| Formula | System | Functional | Remark | Result |
|---|---|---|---|---|
| amorphous HfO2 slab with a surface OH density of 6.7 nm⁻² after a single ligand exchange between Mo(NMe2)4 and O-H* giving O-Mo(NMe2)3* and Me2NH | reaction Mo(NMe2)3* + H2 → MoH(NMe2)2* + HNMe2, 1.19 nm² supercell, gas pressure 10 Pa | transition-state theory on r2SCAN+rVV10 | not checked against measurements; one patch of a glass that a learned potential made; the precursor's own reaction is doubtful | Arrhenius activation energy at 250 °C, relative to the adsorbed state 0.68 eV; log10 of the attempt frequency for reaction from the adsorbed state in s⁻¹ at 250 °C 11.3; log10 of the forward rate constant from the adsorbed state (s⁻¹) at 250 °C 4.7; decadic logarithm of the reverse reaction rate constant, k in s⁻¹, at 250 °C 6.9; Arrhenius desorption energy E_des of the gaseous product, T = 250 °C 0.65 eV; log₁₀ of the Arrhenius prefactor for desorption of the gaseous reaction product, in s⁻¹, at 250 °C 17.2 |
| a-SiO2 slab with 4.1 surface OH per nm² | reaction O-H* + NiCp2 → O-Ni(C5H5)* + CpH (NiCp2 = bis(cyclopentadienyl)nickel), 1.45 nm² supercell, gas pressure 10 Pa | transition-state theory on optB88-vdW//r2SCAN+rVV10 | r2SCAN+rVV10 missed its lab check on sticking probabilities; one patch of a glass that a learned potential made; the adsorbed and transition states count from slightly different forms of the surface; the reference surface relaxed to a lower form; the slab has a lower form | Arrhenius activation energy at 250 °C, relative to the adsorbed state 0.90 eV; log10 of the forward rate constant from the adsorbed state (s⁻¹) at 250 °C 3.7 |
| bare copper(111) | reaction Ru(tmm)(CO)3 → Ru(tmm)(CO)2* + CO* (Ru(tmm)(CO)3 = tricarbonyl(trimethylenemethane)ruthenium) at a full inhibitor layer of 1,3-diisopropylimidazol-2-ylidene (bound by IiPr → IiPr*; 1.3 per nm²), less one molecule per cell,, 1.48 nm² supercell, gas pressure 10 Pa | transition-state theory on optB88-vdW//r2SCAN+rVV10 | not checked against measurements; with estimated vibrations | Arrhenius activation energy at 250 °C, relative to the adsorbed state 0.29 eV; log10 of the forward rate constant from the adsorbed state (s⁻¹) at 250 °C 10.3; decadic logarithm of the reverse reaction rate constant, k in s⁻¹, at 250 °C 2.5; lg(rf / s⁻¹) per site, reverse reaction excluded, T = 250 °C 1.8 |
| bare TiN(100) slab | reaction [CH3O]* + Mo(cht)(CO)3 → [CH3O]Mo(cht)(CO)2* + CO (Mo(cht)(CO)3 = tricarbonyl(cycloheptatriene)molybdenum) at a full inhibitor layer of trimethoxy(propyl)silane (bound by Si(nPr)(OMe)3 → SiC5H13O2* + CH3O*; 1.7 per nm²), less one molecule per cell,, 1.78 nm² supercell, gas pressure 10 Pa | transition-state theory on rev-vdW-DF2//r2SCAN+rVV10 | not checked against measurements; a spectator ligand has slipped on or left its metal; an unconfirmed saddle; with estimated vibrations | Arrhenius activation energy at 250 °C, relative to the adsorbed state 1.21 eV; log10 of the forward rate constant from the adsorbed state (s⁻¹) at 250 °C 1.4; decadic logarithm of the reverse reaction rate constant, k in s⁻¹, at 250 °C 10.8; lg of the reactive collision probability at the surface at 250 °C -8.5 |
| bare W(110) | reaction ZrCp(NMe2)3 → C11H22N3Zr* + H* (by C-H scission; ZrCp(NMe2)3 = (cyclopentadienyl)tris(dimethylamido)zirconium) at a full inhibitor layer of butanethiol (bound by BuSH → C4H9S* + ½ H2; 6.1 per nm²), less one molecule per cell,, 1.48 nm² cell, gas at 10 Pa | transition-state theory on rev-vdW-DF2//r2SCAN+rVV10 | not checked against measurements; from a constrained structure, not a true saddle; the reference layer relaxed to a lower form; with estimated vibrations | Arrhenius activation energy at 250 °C, relative to the adsorbed state 5.08 eV; log10 of the forward rate constant from the adsorbed state (s⁻¹) at 250 °C -41.0; lg of the reactive collision probability at the surface at 250 °C -55.8 |
| bare ruthenium(0001) | reaction NiCp2 → C10H9Ni* + H* (by C-H scission; NiCp2 = bis(cyclopentadienyl)nickel) at a full inhibitor layer of (dimethylamino)trimethylsilane (bound by SiMe3(NMe2) → SiC5H14N* + ½ H2; 1.9 per nm²), less one molecule per cell,, 1.57 nm² supercell, gas pressure 10 Pa | transition-state theory on optB88-vdW//r2SCAN+rVV10 | not checked against measurements; a higher saddle may lie on the way; with estimated vibrations | Arrhenius activation energy at 250 °C, relative to the adsorbed state 1.08 eV; log10 of the forward rate constant from the adsorbed state (s⁻¹) at 250 °C 2.7; decadic logarithm of the reverse reaction rate constant, k in s⁻¹, at 250 °C -0.2; lg of the reactive collision probability at the surface at 250 °C 0.0 |
| amorphous Al2O3 with 7.2 OH per nm² | reaction C11H19O2* + H2 → Hthd + H* at a full inhibitor layer of 2,2,6,6-tetramethyl-3,5-heptanedione (enol) (bound by Hthd + OH* → C11H19O2* + H2O; 1.8 per nm²), 1.11 nm² cell, gas at 10 Pa | transition-state theory on rev-vdW-DF2//r2SCAN+rVV10 | r2SCAN+rVV10 missed its lab check on layers' densities and losses; a higher saddle may lie on the way; crowded by its periodic images; one patch of a glass that a learned potential made; the slab has a lower form | Arrhenius activation energy at 250 °C, relative to the adsorbed state 1.92 eV; log10 of the forward rate constant from the adsorbed state (s⁻¹) at 250 °C -7.5; lg of the reactive collision probability at the surface at 250 °C -21.2 |
| a-Si3N4 with 4.3 NH2/nm² and 4.3 NH/nm² | reaction N-H* + Ru(EtCp)2 → N-Ru(EtCp)* + EtCpH (Ru(EtCp)2 = bis(ethylcyclopentadienyl)ruthenium) at a full inhibitor layer of (3-aminopropyl)triethoxysilane (bound by APTES → SiC9H22NO3* + H*; 1.7 per nm²), 1.16 nm² supercell, gas pressure 10 Pa | transition-state theory on ωB97M-V//r2SCAN+rVV10 | not checked against measurements; an unconfirmed saddle; its edge-sharing tetrahedra may be unusually reactive; one patch of a glass that a learned potential made; the reference layer relaxed to a lower form; the slab has a lower form; with estimated vibrations | Arrhenius activation energy at 250 °C, relative to the adsorbed state 3.25 eV; log10 of the forward rate constant from the adsorbed state (s⁻¹) at 250 °C -18.4; decadic logarithm of the reverse reaction rate constant, k in s⁻¹, at 250 °C 8.8; lg of the reactive collision probability at the surface at 250 °C -27.1 |